Computed values

PBEsol on HSE06 geometries run on 4H-carborundum, C interstitial paired with the H interstitial, 4H polytype, charge 0, spin 1/2, about Cs symmetry, nucleus: C with 1 C at 1.40 Å and 2 Si at 1.77 to 1.78 Å, part of the defect and with the most spin finished: isotropic ¹³C hyperfine coupling a = 30.2 MHz, axial ¹³C hyperfine coupling b (A∥ = a + 2b) = 47.6 MHz, net spin on the atom (in its Voronoi cell) = 0.511 electrons